First-principles data

Q: What does PET-MAD (a learned potential, grain ang: 16, relaxed ang: 12) give for the S-doped Cu Σ17(410) grain boundary (interstitial positions 1 and 3 both occupied)?
A: The segregation energy per defect is -1.04 eV and the excess volume Vex is 1.49 angstrom.

Task: estimate the r2SCAN (relaxing) result for a Σ3(111) boundary in copper, modeled in a 3-fold cell, with C occupying interstitial void 3 and both the roomy and the compressed host site vacant.
Answer: segregation energy per defect -0.276 eV, grain boundary energy per unit area 1.47 J/m2, excess volume Vex 1.20 angstrom and specific GB resistivity γ 0.4868 fΩ m²

Q: What does PET-MAD (a learned potential) give for a (11-22) grain boundary in Ru with C in hole 2 and C for its roomy atom?
A: The segregation energy per defect is 0.189 eV, the grain boundary energy per unit area is 0.79 J/m2 and the excess volume Vex is 0.710 angstrom.

Q: What does DFT (r2SCAN) give for a (10-12) grain boundary in Ru with S for its tight atom?
A: The segregation energy per defect is -1.79 eV, the grain boundary energy per unit area is -0.665 J/m2, the excess volume Vex is 0.620 angstrom and the specific GB resistivity γ is 0.5044 fΩ m².

Task: estimate the PET-MAD (a learned potential) result for a Σ = 3 (111) boundary in copper with oxygen occupying interstice 2 and the host atom removed from the spacious site (3-fold cell).
Answer: segregation energy per defect -0.316 eV, grain boundary energy per unit area 0.556 J/m2 and excess volume Vex 0.730 angstrom

Q: What does PET-MAD (a learned potential, grain ang: 16, relaxed ang: 12) give for a Σ5(310) Mo grain boundary with C at interstitial sites 1 and 2 (2-fold supercell)?
A: The segregation energy per defect is -1.78 eV, the grain boundary energy per unit area is -0.18 J/m2 and the excess volume Vex is 0.559 angstrom.